monoclinic Al4 As2 P1 Sb1 (space group Pm, No. 6); PBE+D3(BJ); mean atomic volume: 24 Å3/atom
Cu (space group Fm-3m), (111) surface, 4.1 Å film; PW91; calculated band gap: 0.0 eV [experimental value: bulk Cu (Fm-3m): band gap = 0 eV (a metal, no gap)]
rock-salt MnO (space group Fm-3m), (001) surface, 8.7 Å film; PBEsol (remark: not the ground state); surface formation energy: 0.6 J/m²
SnGeO4 (space group P21/c); SevenNet-0 (machine-learned potential); ΔEf: -1.6 eV per atom
rhombohedral Cu1 Zn1(11-20) slab (space group R-3m, No. 166), t_film = 5.3 Å; PBE; D(E) averaged from about 0.2 eV below to about 0.2 eV above EF: 0.320 states/eV per atom
TiSi (titanium monosilicide), (100) film, ~10 Å thick, outermost Si replaced by V; PBEsol (remark: doubtful); average nearest-neighbor distance: 2.309 Å; nearest-neighbour distance from a substitution site to the rest of the slab: 1.918 Å
Mg5ZnO6 (space group C2/m), N substituting for O (next to 4 Mg and 2 Zn), 1 in 12; r²SCAN; total spin magnetic moment of the cell: 1 Bohr magnetons; largest atomic spin magnetic moment: 0.444 Bohr magnetons
Ba2SrTi3O9 (space group P4mm), neutral Ba vacancy (site 2 of 2), 30-atom cell, from the pure elements; SevenNet-l3i5 (machine-learned potential); E_form: 8.3 eV
rhombohedral Al1 In1 Sb2(11-20) slab (space group R3m, No. 160), t_film = 9.1 Å; HSE06@PBE; calculated band gap: 1.4 eV
orthorhombic InSb (indium(III) antimonide) (space group Imm2, No. 44), (100) surface plane, t_film = 14.0 Å; PBE (remark: doubtful); D(E) averaged from about 0.2 eV below to about 0.2 eV above EF: 0.437 states/eV per atom
CuInSSe (space group P3m1), (11-20) surface, 4.0 Å film; PBE; CBM depth below vacuum: 4.1 eV
tetragonal C1 N3 Nb2 Ti2 (space group I4/mmm, No. 139), tungsten at the niobium position (WNb), site fraction 1/8; PET-MAD-S 1.6 (machine-learned potential); substitutional energy: 2.3 eV